Computed values

HSE06 on r2SCAN geometries predicts that an O atom (bonded to 1 In and 3 Zn; 2.31 Å from the defect) at an O vacancy holding two H (charge +2; as one H on metal and a hydroxyl; the missing O was bonded to 3 In and 1 Zn; nearest metals In at 2.0 Å, Zn at 2.3 Å, In at 2.4 Å, In at 2.8 Å and Zn at 2.8 Å) in a-InGaZnO (In:Ga:Zn = 2:1:3) (remark: such values missed their lab check; a learned potential made the glass) has a ¹⁷O quadrupolar coupling constant C_Q of 2.14 MHz. DFT-r2SCAN gives Si on Ge's site in α-quartz GeO2 [P3121] (charge 0, C2 symmetry, local vibrational mode: the 8th highest of 10, in a phonon gap) (remark: its lab check passed, but had no case like this) a Δω_harm (²⁸Si→³⁰Si at defect Si) of -2.7 cm⁻¹. RPBE on r2SCAN geometries predicts that vacancy-assisted Be migration in vanadium nitride (V2N) [#162] (on V's site, paired with a vacancy of V, rich limits set by the pure elements or spontaneous vacancies, ignoring other compounds) (remark: the same calculation in r2SCAN missed its lab check; a structure wasn't relaxed in its final electronic state; diffusion in real samples may be far faster) has an Ea for diffusion, equilibrium cv, V-rich of 4.60 eV and an Ea for diffusion, equilibrium cv, N-rich of 3.33 eV. rev-vdW-DF2 on r2SCAN+rVV10 geometries gives the reaction B-O + H2S → B-SH + H-O of one molecule with one B-O bond in borophosphosilicate glass (Si28B6P4O75, B:P:Si = 3:2:14) (at one 1.37 Å bond picked for a low transition state, with the attacked B bonded to 3 O, and the leaving O to 1 B and 1 Si at an angle of 127° to the bond) (remark: barely checked against measurements; the glass is a bond-switching model; probably about 0.2 eV too low, to judge by coupled cluster on molecules) a transition-state energy relative to the gas-phase molecule and pristine glass of 1.02 eV and a transition-state energy above the molecule's lowest state beside the bond of 1.10 eV. optB88-vdW//rev-vdW-DF2 predicts that Al(CH3) adsorbed on Al/Ru-terminated RuAl(110) (1.01 nm² cell) (remark: not checked against measurements; lies above a mixture of thinner and denser layers in rev-vdW-DF2) has an adlayer formation energy per adsorbate at 2.0/nm², with bulk Al, gaseous CH4 and gaseous H2 as reference states of -1.19 eV, an adlayer formation energy per adsorbate at 3.9/nm², with bulk Al, gaseous CH4 and gaseous H2 as reference states of -1.27 eV and an adlayer formation energy per adsorbate at 5.9/nm², with bulk Al, gaseous CH4 and gaseous H2 as reference states of -1.33 eV. r2SCAN on HSE06 geometries predicts that the O-O pair (O_{i}–O_{i}) in cubic Y2O3 (charge -1, spin 1/2, about C1 symmetry, nucleus: O with 1 O at 1.46 Å and 3 Y at 2.29 to 2.40 Å, part of the defect, 4.46 Å from the atom with the most spin) (remark: this charge is never the stable one) has an electric quadrupole interaction constant eQV_zz/h of O-17 of -18.5 MHz and a Voronoi spin population of the atom of 0.005 electrons. DD-r2SCAN gives the Al-O pair (Al_{Si}–O_{C}) in 4H-SiC (in its lowest form at each charge) (remark: not checked against measurements) a P_min (q = +1, EF at VBM), lowest principal value of the elastic dipole tensor Pij (P > 0 for expansion) of -2.3 eV, a second-largest principal value of the elastic dipole tensor Pij at q = +1 with the Fermi level at the valence band edge (positive sign for expansion) of 3.2 eV and a maximum principal elastic dipole, charge +1, EF − E_VBM = 0 (positive for expansion) of 3.3 eV. DFT-HSE06 predicts that a Si DB (N_3 back-bonds) with added F, Si3N4 on polar GaN, near-interface (1.0 Å into the amorphous Si3N4 from interface 2, the N face, (000-1), of GaN against Si3N4) (remark: one site in one model; the site was built around H, so may be tight; a lower structure may be missing; not checked against measurements) has a ΔE(passivation) with F2 molecules as the source or sink of atoms, for εF at midgap in GaN (negative values exothermic) of -4.37 eV and a HF-based passivation reaction energy with 1/2 H2 by-product (negative if exothermic), Fermi energy at mid-gap of GaN of -1.46 eV. DFT-HSE06 gives a nitrogen dangling bond with three Ga neighbours plus an added F atom, near the interface of an Al2SiO5 on GaN(0001) stack (1.2 Å into the GaN from interface 2, the N face, (000-1), of GaN against Al2SiO5) (remark: one site in one model; this method missed its lab check) an isotropic hyperfine coupling constant A_iso of the 14N nucleus with the most spin density, charge state +1 of 36.6 MHz. r2SCAN on PBEsol geometries gives randomly placed Cu atoms on Al sites in Al3Sc [Pm-3m] (12.0 per 100 lattice sites, or 16% of the Al sites) a g(EF), electronic density of states per atom at the Fermi level of 0.32 states/(eV atom). ωB97M-V/SMD//B3LYP-D4 gives aqueous-phase oxidation of the Ge-Ge bond of GeH(GeH3)2-GeH3 (Ge cluster model) by H2O2 + HF (3 further explicit waters, etchant at 1 mol/L, its parts already together, one-step oxidation) (remark: this method missed its lab check; the change with temperature is unreliable; B3LYP-D4 and ωB97M-V disagree, so the saddle may be misplaced; probably too high, as this functional overestimates saddles with a long O-O bond; ωB97M-V's barriers for Ge and SiGe are far above those from measured etch rates) a Gibbs free energy of activation ΔG‡ at 80 °C for the greatest climb from the reactants or any previously reached minimum of 169.5 kJ/mol and a log10 of the pseudo-first-order Eyring rate constant per bond in s⁻¹ at 80 °C and 1 mol/L preassociated etchant of -12.2. PBEsol on rescaled r2SCAN geometries predicts that Cl trapped at a vacancy of Rh in RhSi [Pnma] (Cl next to 4 Si and 1 Rh, including the vacancy's formation, Cl taken from HCl with release of H2, removed Rh referred to the pure element) (remark: not checked against measurements) has a heat of solution without zero-point correction of 4.91 eV and a solution energy with zero-point vibrational energy (ZPVE) evaluated at the r2SCAN level of 4.91 eV. DFT-HSE06 predicts that the Mg-Ta pair (Mg_{Hf}–Ta_{Hf}) in ordered Hf0.5Zr0.5O2 [#7] (an ordered alloy, in its lowest form at each charge) (remark: the supercell may bias an open shell's anisotropy; not checked against measurements) has a P_min (q = -2, EF at VBM), lowest principal value of the elastic dipole tensor Pij (P > 0 for expansion) of -3.2 eV, a second-largest principal value of the elastic dipole tensor Pij at q = -2 with the Fermi level at the valence band edge (positive sign for expansion) of 2.4 eV and a maximum principal elastic dipole, charge -2, EF − E_VBM = 0 (positive for expansion) of 5.1 eV. r2SCAN+rVV10 predicts that Sc adatom on a freestanding 2H-MoTe2 monolayer (remark: the same atoms are lower as another defect; such values missed their lab check) has a donor level (+/0) above Ev of 0.76 eV, a donor ionization energy (+/0) of 0.41 eV, a (+1/0) transition level referenced to vacuum of -4.31 eV, an acceptor ionization energy (0/-) of 1.39 eV, an acceptor level (0/-) below Ec of -0.22 eV and a (0/-1) transition level referenced to vacuum of -3.69 eV. DFT-r2SCAN predicts that an O atom (neighbours Zn at 1.92 Å (which has 5 O), In at 2.08 Å (5 O), In at 2.33 Å (6 O), In at 2.34 Å (3 O); 3.54 Å from the defect) at an O vacancy with one H 2.1 Å away (charge -1; as H on metal; the missing O was bonded to 3 In and 1 Zn; the metals nearest to the vacant site are In at 1.6 Å, In at 1.8 Å, Zn at 2.4 Å, In at 2.8 Å and In at 3.5 Å) in a-InGaZnO (In:Ga:Zn = 10:1:1) (remark: such values missed their lab check; a learned potential made the glass; it may ionize in a larger cell; metals trap two of the electrons, and in HSE06 such forms are almost never as stable as charge +1) has a ¹⁷O quadrupolar coupling constant C_Q of 2.04 MHz and a quadrupolar asymmetry of 0.34. r2SCAN+rVV10 gives H2/β-Si3N4(0001) (clean surface) (coverage 0.67 per nm², reacted: split into H (on N) and H (on Si), 1 H-H bond opened) (remark: not checked against measurements; the surface is metastable, as it has a lower form) a reaction energy for chemisorption from the gas, with reaction at the surface (negative = exothermic) of -2.24 eV.